DFT results

PET-OMat-S (machine-learned potential) predicts that RuNiPt$_2$ in Fm$\bar{3}$m (remark: doubtful: the cell is unstable against strain in DFT) has an elastic constant C11 of 124.5 GPa, an elastic constant C12 of 281.3 GPa and an elastic constant C44 of 106.7 GPa.

optB88-vdW predicts that PbZn$_3$Te$_4$ in P$\bar{4}$3m has an elastic constant C11 of 44.20 GPa, an elastic constant C12 of 31.10 GPa and a Poisson's ratio (Hill average) of 0.477.

HSE06 gives SnSiP2 in I-42d (remark: doubtful: the cell is unstable against strain in DFT) an elastic constant C11 of 121.9 GPa, an elastic constant C12 of 69.94 GPa, an elastic constant C13 of 39.97 GPa, an elastic constant C33 of 49.71 GPa and an elastic constant C44 of 26.94 GPa.

GFN1-xTB (tight binding) predicts that Al$_4$P$_2$AsSb in P$\bar{4}$m2 has an elastic constant C11 of 114.7 GPa, an elastic constant C12 of 36.21 GPa, an elastic constant C13 of 53.01 GPa, an elastic constant C33 of 92.92 GPa and an elastic constant C44 of -14.94 GPa.

PBEsol predicts that Ca$_2$GeTe$_2$F$_2$ in P$\bar{4}$m2 (remark: doubtful: the cell is unstable against strain in DFT) has an elastic constant C11 of 85.56 GPa, an elastic constant C12 of 26.47 GPa, an elastic constant C13 of 37.23 GPa, an elastic constant C33 of 86.94 GPa and an elastic constant C44 of -41.98 GPa.

PET-OMAD-S (machine-learned potential) gives HfWSi$_2$C$_4$ in P3m1 (remark: doubtful: the cell is unstable against strain in DFT) an elastic constant C11 of 331.8 GPa, an elastic constant C12 of 107.7 GPa, an elastic constant C13 of 130.5 GPa, an elastic constant C33 of 382.0 GPa and an elastic constant C44 of -59.57 GPa.

PBEsol gives HfSi$_3$C$_4$ in P$\bar{4}$m2 (remark: doubtful: the cell is unstable against strain in DFT) an elastic constant C11 of 412.1 GPa, an elastic constant C12 of 41.17 GPa, an elastic constant C13 of 134.0 GPa, an elastic constant C33 of 335.8 GPa and an elastic constant C44 of -24.25 GPa.

PBEsol gives Ga$_2$Te$_2$Se in I4$_1$md (remark: doubtful: the cell is unstable against strain in DFT) an elastic constant C11 of 59.10 GPa, an elastic constant C12 of 12.77 GPa, an elastic constant C13 of 5.79 GPa, an elastic constant C33 of 32.08 GPa and an elastic constant C44 of 12.79 GPa.

PET-OMAD-S (machine-learned potential) predicts that InGa$_2$Sn in Fm$\bar{3}$m has an elastic constant C11 of 45.94 GPa, an elastic constant C12 of 49.23 GPa and an elastic constant C44 of 11.75 GPa.

HSE06 gives VNi in Pm$\bar{3}$m (remark: doubtful: the cell is unstable against strain in DFT) an elastic constant C11 of 159.8 GPa, an elastic constant C12 of 379.9 GPa and an elastic constant C44 of -24.07 GPa.

PET-OMAD-S (machine-learned potential) predicts that ZrTaSi in P4/nmm has an elastic constant C11 of 176.8 GPa, an elastic constant C12 of 184.5 GPa, an elastic constant C13 of 86.43 GPa, an elastic constant C33 of 302.4 GPa and an elastic constant C44 of 81.06 GPa.

PET-OMat-S (machine-learned potential) gives TaZnAg in P4/nmm an elastic constant C11 of 231.5 GPa, an elastic constant C12 of 74.28 GPa, an elastic constant C13 of 89.57 GPa, an elastic constant C33 of 154.2 GPa and an elastic constant C44 of 52.28 GPa.